crystal & symmetry & case & theory & remark & ΔE_sub [eV] \\
\hline
Ta4GaTe4Se4 & #216 & Ge-on-Ga substitution, on 1 of 4 sublattice sites & PBEsol & - & 1.04 \\
Co3Si & #194 & Cd-on-Co substitution, on 1 of 18 sublattice sites & LDA & doubtful: it includes the strain energy of another functional's geometry & 2.57 \\
LaCuS2 & P21/c & I substituting for S (3-fold site), 1 in 16 & r²SCAN+D3(BJ)-ATM & doubtful: it includes the strain energy of another functional's geometry & 1.96 \\
FeAl3Si2 & I4cm & Co substituting for Fe, 1 in 4 & HSE06 & doubtful & -0.68 \\
1T-TaS2 & - & Cu-on-Ta substitution, on 1 of 9 sublattice sites & MACE-MPA-0 (machine-learned potential) & doubtful: it includes the strain energy of another functional's geometry & 2.93 \\
Zn2SiO4 & #122 & Br-on-O substitution, on 1 of 16 sublattice sites & PBEsol & - & 4.86 \\
AgCdInSe3 & #8 & Au-on-Cd substitution, on 1 of 6 sublattice sites & PBEsol & doubtful & 1.62 \\
La8Ge3AsTe4 & #166 & Cl-on-Te substitution (site 2 of 2), on 1 of 8 sublattice sites & r2SCAN & - & -0.27 \\